Computed values

β-Si3N4(0001) with NH2 and NH coverages of 6.0 and 6.0 nm⁻², etch step (*N)2(*NH)TiF + HF(g) → (*N)2TiF2···*NH2 (HF adding across the Ti-N back bond (to *NH); Ti in place of the reacting Si atom), 1.50 nm² supercell by RPBE//r²SCAN+rVV10 (remark: r2SCAN+rVV10 missed its lab check on barriers) → E_act (adsorbed reactants → TS) 0.81 eV, E(TS) − E(separated reactants) 0.40 eV, E_a,rev 0.74 eV